Simulation summary

Co$_2$MnPt [P4/mmm] by PBEsol → volume 12 Å³/atom
MgNiPtZn [F$\bar{4}$3m] by MACE-MPA-0 (machine-learned potential) → volume 14 Å³/atom
AsInNi [P4/nmm] by GAM → volume 18 Å³/atom
AsPRh$_2$Ti$_2$ [P$\bar{4}$m2] by optB88-vdW → volume 17 Å³/atom
CuAlTe2 [R3m], +1.5% uniaxial strain along [1-100] by r²SCAN-L → volume 28 Å³/atom
MgPt$_2$ScSr [F222] by r2SCAN → volume 22 Å³/atom
Ga$_3$HfNb$_2$Ni$_6$ [Immm] by BEEF-vdW → volume 14 Å³/atom
KSbTe$_2$ [P4mm] by PBEsol → volume 38 Å³/atom
Cs3K3BrCl2I3 [Cm] by PBEsol → volume 43 Å³/atom
Be2Au [Fd-3m] by SCAN → volume 11 Å³/atom
GaNb [Cmcm] by HSE12 → volume 16 Å³/atom
Al$_2$As$_3$In$_3$Sb$_2$ [R3m] by HSE06 → volume 29 Å³/atom
K2NbRuO6 [Fm-3m] by TPSS → volume 12 Å³/atom
I4BrCl [C2] by PET-OMat-S+D3(BJ) (machine-learned potential) (remark: doubtful: it relaxed to a cell whose proportions differ from the given one's by over 8%) → volume 38 Å³/atom
F$_6$GaLa [Fm$\bar{3}$m] by r2SCAN → volume 19 Å³/atom
CdI$_4$Li$_2$ [P$\bar{4}$2m] by SevenNet-0 (machine-learned potential) → volume 39 Å³/atom
Si3C [P-4m2], -0.8% biaxial strain in the (001) plane by Tersoff (force field) (remark: doubtful: it relaxed to a cell whose proportions differ from the given one's by over 8%) → volume 14 Å³/atom
SrMgPd2Ga [I-4m2] by vdW-DF3-opt2 → volume 21 Å³/atom
AsIn$_2$N [P4/mmm] by SevenNet-0 (machine-learned potential) → volume 20 Å³/atom
Cd$_2$Sb$_4$SiSn [I$\bar{4}$] by HSE06 → volume 33 Å³/atom
B$_2$NiY [Amm2], pressure: 6 GPa by HSE06 → volume 13 Å³/atom
Cs$_3$Pd$_2$RbTe$_4$ [C2] by PET-OMat-S (machine-learned potential) → volume 39 Å³/atom
ordered CaS$_{0.8}$Se$_{0.2}$ [I4/mmm] by r2SCAN → volume 24 Å³/atom
MnPt$_5$ [Cmmm] by r²SCAN+rVV10 → volume 15 Å³/atom